First-principles data

According to TASK, an O monovacancy close to the am-Al₂O₃/beta-Ga₂O₃(2̄01) heterointerface (z = 1.9 Å into a-Al₂O₃ (z = 0 at interface 2), bonding neighbors: 3 Al) (remark: one site in one model; one charge is only metastable; a lower structure may be missing; the same calculation in HSE06 missed its lab check) has a transition level above valence band of β-Ga2O3 (+2/+1) of 4.91 eV and a transition level above valence band of β-Ga2O3 (+2/0) of 4.27 eV.